First-principles data

C at the Σ7 (321)[-111] symmetric tilt grain boundary in fcc Rh, 1.23 solute atoms per nm² / DFT-PBEsol (remark: the same calculation in r2SCAN missed its lab check) / segregation energy from its most stable site in bulk Rh (negative if bound) (most stable site): -0.41 eV